crystal & space group & system & method & remark & result \\
\hline
the reaction Co(CO)4* → Co(CO)3* + CO* on Co/Si-terminated CoSi(100) precovered with 20.5 Co per nm² & - & 1.17 nm² cell & optB88-vdW//rev-vdW-DF2 & the same calculation in rev-vdW-DF2 missed its lab check on clean surfaces' barriers; the clean surface's value is doubtful & transition-state destabilization relative to the clean surface, both energies referenced to the gas (positive = less stable) -1.51 eV \\
reaction MoH2Cp2(g) + 5 O2(g) → Mo(s) + 10 CO(g) + 6 H2(g) & - & - & RPBE//rev-vdW-DF2 & this method missed its lab check, putting depositions too far uphill & E_elec(products) − E_elec(reactants) -9.54 eV; reaction free energy at 200 °C with each gas at 1 bar -17.93 eV; reaction free energy at 300 °C with each gas at 1 bar -19.40 eV; reaction free energy at 400 °C with each gas at 1 bar -20.87 eV \\
Si-site vacancy close to the interface of a HfO2/SiO2 bilayer on Si(001) & - & 3.0 Å inside the Si from Si/SiO2 interface 1 (top (001) face of Si), site with 4 bonds to Si & HSE06 & one site in one model; a nearby site is lower; a lower state of another sort isn't counted; not converged with the cell's size; this method missed its lab check & vertical charge transition level above the Si VBM (charge +1 → 0) 0.34 eV; E_rel (q: +1 → 0, after the vertical transition) 0.23 eV; mass-weighted displacement ΔQ between charge states +1 and 0 8.4 amu^½ Å \\
(110)-oriented silicon in which every top surface atom carries one H atom & - & etch step (*Si)(*SiH)2Si• + NF3(g) → (*Si)(*SiH)2SiF + NF2(g) (the dangling bond taking F from NF3), periodic slab with a lateral area of 1.25 nm² & transition-state theory on r²SCAN+rVV10 & this method missed its lab check on barriers; semilocal DFT tends to lower or remove radicals' barriers & log10 reaction rate (s⁻¹ per free site, from gas, 1 Torr, 25 °C) 3.1; log10 reaction rate (s⁻¹ per free site, from gas, 1 Torr, 250 °C) 3.2; log10 reaction rate (s⁻¹ per free site, from gas, 1 Torr, 600 °C) 3.4; log₁₀[k(25 °C)/s⁻¹] for reaction from the adsorbed complex 11.5 \\
Ru (elemental ruthenium) & P63/mmc, #194 & ordered alloy with Se substituting for 1 of 16 Ru atoms, neutral Ru15Se cell of symmetry Pm, in tension along [0001], other stresses relaxed & r2SCAN & run without spin, though a magnetic state lies lower at the highest stress; the cell distorts with no load, and only one orientation of that was followed & strain perpendicular to both the pulling direction and [2-1-10] at 1% axial extension -0.3 %; strain perpendicular to both the pulling direction and [2-1-10] at 2.5% axial extension -0.6 %; strain perpendicular to both the pulling direction and [2-1-10] at 5% axial extension -1.0 %; strain perpendicular to both the pulling direction and [2-1-10] at 7.5% axial extension -1.4 %; strain perpendicular to both the pulling direction and [2-1-10] at 8.8% axial extension -1.6 %; strain perpendicular to both the pulling direction and [2-1-10] at 10% axial extension -1.8 % \\
Ge-N scission by OH⁻ at an oxidized Ge nitride surface (aqueous, cluster model GeF3-NH2) & - & associative pathway, 3 additional explicit waters, etchant concentration 1 mol/L & ωB97M-V/SMD//B3LYP-D4 & this method missed its lab check; the change with temperature is unreliable & activation free energy at 80 °C (largest rise from the reactants or any earlier minimum) 48.8 kJ/mol; log₁₀(k_TST/s⁻¹) per bond (80 °C, [etchant] = 1 M) 5.7 \\
BN & F-43m & Cr on B's site, charge -2, spin 5/2, about Td symmetry, nucleus: N with 4 B at 1.56 to 1.57 Å, 4.69 Å from the atom with the most spin, mean of 4 alike & r²SCAN on HSE06 geometries & in a test radical the isotropic part was over 25% off the all-electron value & isotropic ¹⁴N hfcc 0.85 MHz; nitrogen-14 anisotropic hyperfine parameter (A∥ − a)/2 0.04 MHz \\
Hf0.75Zr0.25O2 (polar orthorhombic Pca2₁) doped with Sc on 12.5% of the cation sublattice and charge-balanced by vacancies on 3.12% of O sites & - & zero stress, single Hf21Zr7Sc4O62 SQS, single domain, axis 1 ∥ long axis, axis 3 ∥ P (fluorite reference) & LDA & not checked against measurements; the polar phase is strongly distorted & stiffness coefficient C44 70 GPa; stiffness coefficient C55 61 GPa; stiffness coefficient C66 95 GPa \\
Zn_6 on clean InP(110) & - & non-reacted adsorption configuration & HSE06+D3(BJ)//r²SCAN+rVV10 & the same calculation in r2SCAN+rVV10 missed its lab check; the flat form isn't level & energy of the heaped or upright form relative to the flat-lying form 0.03 eV \\
pristine TiC(100) & - & ordered monolayer of the thiol C12H26S (R-SH → RS* + ½ H2, R = dodecyl), 5.36 molecules per square nanometre, with 1 in the computational cell & r²SCAN+rVV10 on rev-vdW-DF2 geometries & not checked against measurements & energy of reaction per attached molecule starting from the unfunctionalised substrate and the gas (negative if downhill) -1.60 eV; work function of the bare surface 4.54 eV \\
ZrSiO4 (zirconium(IV) silicate) & I41/amd, #141 & (V_O + V_O) complex, charge -1, spin 1/2, about C2 symmetry, nucleus: O with 1 Si at 1.61 Å and 2 Zr at 2.21 to 2.24 Å, 2.24 Å from the atom with the most spin, mean of 2 alike & DD-PBE0 on HSE06 geometries & this charge is never the stable one; the sign means little, as η is near 1 & ¹⁷O quadrupole coupling constant 2.81 MHz \\
reaction SiH3CH3* → SiH2CH3* + H* on Si-terminated MnP-type RhSi(011) (axes b < a < c) precovered with 4.4 PF3 per nm² & - & simulation cell of 1.58 nm² in the surface plane & harmonic transition-state theory on optB88-vdW//rev-vdW-DF2 & the same calculation in rev-vdW-DF2 missed its lab check on clean surfaces' barriers & log10(k1/s⁻¹), forward step, T = 200 °C 8.5; log10(k1/s⁻¹), forward step, T = 300 °C 8.8; log10(k1/s⁻¹), forward step, T = 400 °C 9.1; 300 °C reverse rate constant per site at unit coverages, log10(k/s⁻¹) 8.3 \\
the gas-phase ligand exchange SiHCl3 + SiF4 → SiHCl2F + SiClF3 & - & - & transition-state theory with Eckart tunneling on ωB97M-V//ωB97X-D3(BJ) & not checked against measurements & log10 of the high-pressure-limit rate constant (cm³ molecule⁻¹ s⁻¹) at 100 °C -36.6; log10 of the high-pressure-limit rate constant (cm³ molecule⁻¹ s⁻¹) at 200 °C -31.9; log10 of the high-pressure-limit rate constant (cm³ molecule⁻¹ s⁻¹) at 300 °C -28.8; log10 of the high-pressure-limit rate constant (cm³ molecule⁻¹ s⁻¹) at 400 °C -26.6 \\
4H-SiC (0001) bearing a single OH on each uppermost Si atom & - & ordered monolayer of the aminosilane C10H17NSi (O-H* + R-SiMe2(NMe2) → O-SiMe2R* + HNMe2, R = phenyl), 2.04 molecules per square nanometre, with 1 in the computational cell & rev-vdW-DF2 & on the hexagonally stacked one of this polytype's two terraces; the reference surface relaxed to a lower form & average number of bonds to the surface 1 per molecule; length of the bond between the molecule's silicon atom and the surface oxygen atom 1.67 Å \\
gaseous Cr(C2H4)(CO)5 & - & name: pentacarbonyl(ethylene)chromium & ωB97M-V//ωB97X-D3(BJ) & - & Cr 3d contribution to the orbital from which the electron is removed in vertical ionisation 71 %; O 2p contribution to the orbital from which the electron is removed in vertical ionisation 15 %; C 2p contribution to the orbital from which the electron is removed in vertical ionisation 10 %; hole-orbital RMS radius (vertical ionisation) 1.6 Å \\
indium zinc oxide (amorphous, 1 In per 2 Zn) & - & O atom (neighbours Zn at 1.89 Å (which has 4 O), Zn at 1.90 Å (4 O), In at 2.19 Å (5 O); 3.12 Å from the defect) at an O vacancy (charge 0; the missing O was bonded to 2 In and 2 Zn; nearest metals Zn at 1.5 Å, Zn at 1.6 Å, In at 2.3 Å, In at 2.6 Å and Zn at 2.9 Å), 1 eV broadening, energies calibrated against the measured ZnO peak & r²SCAN with a full core hole & such values missed their lab check; a learned potential made the glass & O K-edge onset energy (σ = 0.25 Mb) 531.23 eV; centroid energy of the O K-edge absorption spectrum between 528 and 548 eV 538.37 eV; O K-edge XAS peak position (1st of 3 peaks) 532.9 eV; energy of the 2nd of 3 peaks in the O K-edge XANES 537.9 eV; energy position of peak 3 of 3 in the O K-edge absorption spectrum 543.1 eV \\